Computed values

The (110) face of ErNiIr in Imma (non-spin-polarized) was studied in r²SCAN, where its electron work function equals 3.6 eV.